- wolframite indium tantalate: DFT (PBE) ΔHf -2.4 eV per atom